First-principles data

amorphous SiO₂ with a surface OH density of 4.1 nm⁻², etch step (*O)Si(OH)3 + HF(g) → *OH + SiF(OH)3(g) (HF breaking the last Si-O back bond; once the site has reacted with 2 H2O), scission of the 1.63 Å bond at the Si with starting Si-O bonds of 1.61, 1.61, 1.63 and 1.65 Å, in-plane cell area 1.45 nm² by transition-state theory on HSE06-D3(BJ)//r2SCAN+rVV10 with a CCSD(T) cluster correction (remark: r2SCAN+rVV10 missed its lab check on barriers; one patch of a glass that a learned potential made; one site of one small amorphous model; the surface is metastable, as it has a lower form) → base-10 logarithm of the reaction rate in s⁻¹ per unoccupied site, starting from the gaseous reactant at 1 Torr and 25 °C -16.0, base-10 logarithm of the reaction rate in s⁻¹ per unoccupied site, starting from the gaseous reactant at 1 Torr and 250 °C -8.3, base-10 logarithm of the reaction rate in s⁻¹ per unoccupied site, starting from the gaseous reactant at 1 Torr and 600 °C -4.1, decadic logarithm of the barrier-crossing rate constant in s⁻¹ from the adsorbed state at 25 °C -15.7, decadic logarithm of the barrier-crossing rate constant in s⁻¹ from the adsorbed state at 250 °C -4.0, decadic logarithm of the barrier-crossing rate constant in s⁻¹ from the adsorbed state at 600 °C 2.3
low-density amorphous InGaZnO₄ (5.24 g/cm³), O atom (neighbours Ga at 1.86 Å (which has 3 O), Zn at 2.06 Å (5 O), Zn at 2.16 Å (4 O), In at 2.19 Å (5 O); 2.7 Å from the defect) at interstitial H (charge -1; as H on metal; nearest metals Ga at 1.6 Å, Ga at 2.5 Å, In at 2.7 Å, Ga at 3.2 Å and Ga at 3.8 Å) by r2SCAN (remark: such values missed their lab check; a learned potential made the glass; usually not the lowest form at this charge) → NQCC C_Q for ¹⁷O 4.69 MHz, η (EFG) 0.41
S-adsorbed Ru(0001) (θ = 11.9 S/nm², initially adsorbate-free surface), reaction 1/2 S2(g) → S(surface), 0.76 nm² supercell by RPBE//r2SCAN+rVV10 (remark: r2SCAN+rVV10 missed its lab check; a rebuilt layer, which a real surface needn't reach) → avg. reaction energy, zero to current coverage -1.74 eV, average ΔE of reaction over the coverage range from 7.9 per nm² to the present coverage -0.40 eV